Computed values

crystal; case; functional; remark; result
Si-doped Σ11 (113)[1-10] symmetric tilt grain boundary in fcc Cu; one impurity atom per 0.85 nm²; GGA-PBEsol; the same calculation in r2SCAN missed its lab check; segregation energy from a substitutional site in bulk Cu (negative if bound) (most stable site) -0.09 eV
amorphous InGaZnO4 of low density (5.53 g/cm³); "O atom (bonded to 2 In and 1 Zn; 3.54 Å from the defect) at an O vacancy (charge 0; the missing O was bonded to 1 Ga and 3 Zn; nearest metals Zn at 1.7 Å, Ga at 1.8 Å, Zn at 2.2 Å, Zn at 3.3 Å and Zn at 3.5 Å)"; r²SCAN; "not checked against measurements; a learned potential made the glass; with the core hole its sign may differ"; "initial-state O 1s binding-energy shift (relative to its element's mean in the defect-free film) -0.39 eV; initial-state O 1s binding-energy shift (relative to the same atom without the defect) -0.11 eV"
bare Ru(0001) surface; "reaction HfCp(NMe2)3 → C11H22HfN3* + H* (by C-H scission; HfCp(NMe2)3 = (cyclopentadienyl)tris(dimethylamido)hafnium) at a full inhibitor layer of iodoethane (bound by EtI → C2H4* + I* + ½ H2; 2.5 per nm²), at a gas pressure of 10 Pa, in a 1.57 nm² simulation cell"; transition-state theory on r²SCAN+rVV10; "not checked against measurements; a product has no bond to the surface, and might desorb; an unconfirmed saddle; assumes that the H is carried off; with estimated vibrations"; "log10 of the net rate per site in s⁻¹, ignoring competing reactions (150 °C) -3.9; log10 of the net rate per site in s⁻¹, ignoring competing reactions (250 °C) -4.5; log10 of the net rate per site in s⁻¹, ignoring competing reactions (350 °C) -4.9"
polar o-ZrO2 co-doped on the cation sublattice with Zn (3.12%) and W (3.12%); no applied stress, random alloy modelled by one Zr30ZnWO64 SQS, single-domain, axis convention: 1 the longest axis, 3 parallel to P on the fluorite-referenced branch; r²SCAN+rVV10; -; "clamped-ion piezoelectric constant e33 0.65 C/m²; internal-strain part of the piezoelectric constant e33 -2.46 C/m²; clamped-ion elastic constant C33 425 GPa"